DFT results

* monoclinic ordered Ge0.5Si0.5O2 (P21/c), -1.5% strain applied along the [001] axis: PBEsol calculated minimum direct energy gap 3.069 eV
* Ba3SnTi2O9 (Amm2): HSE06 (remark: doubtful: the step to a band edge, which was taken from another method's bands, may not hold here) calculated minimum direct energy gap 4.261 eV
* ScSb3Se2Te4, sheet, in-plane uniaxial ε = +2.4%, ⊥ shortest lattice translation: HSE06 calculated minimum direct energy gap 1.552 eV
* trigonal Ba3SiSe (P3m1): HSEsol calculated minimum direct energy gap 0.808 eV
* tetragonal barium metatitanate (P4mm), -0.75% (001) biaxial strain: HSE06 calculated minimum direct energy gap 3.767 eV [experiment: unstrained BaTiO3 (tetragonal, P4mm): smallest direct gap = 3.13 eV (single crystal, 298 K, from k^2 extrapolation, optical absorption edge)]
* trigonal HfSnS4 (P-3m1), +0.5% strain applied along the [11-20] axis: HSE06@PBE calculated minimum direct energy gap 2.542 eV
* CaSn3O4, sheet, in the PbSn3O4 lattice: HSE06@PBE calculated minimum direct energy gap 2.529 eV
* hexagonal scandium(III) nitride (P63mc), in the InN lattice: HSE03 calculated minimum direct energy gap 3.944 eV [experiment: unstrained ScN (rock-salt, Fm-3m): smallest direct gap = 2.1 eV]
* 12R-PbI2 (R-3m): optB86b-vdW calculated minimum direct energy gap 2.119 eV [experiment: PbI2 (P-3m1): band gap = 2.55 eV]
* trigonal Pb3HfZrTiO9 (P3m1), +1% (0001) biaxial strain: GLLB-SC calculated minimum direct energy gap 4.605 eV
* monoclinic Sn7ZnO8 (Cm), under uniaxial strain of +2% in the [100] direction, other dimensions fixed: LDA calculated minimum direct energy gap 0.447 eV
* tetragonal MgLa2O4 (I4/mmm): rSCAN calculated minimum direct energy gap 3.033 eV